PET-OMAD-S (machine-learned potential) run on YCuSn [P63mc] finished: energy of formation = -0.67 eV/atom
PBEsol run on K6O2S [P-31m] finished: shear modulus (Hill average) = 7.63 GPa, Young's modulus (Hill average) = 20.03 GPa, elastic constant C11 = 29.35 GPa, elastic constant C12 = 14.63 GPa, elastic constant C13 = 13.39 GPa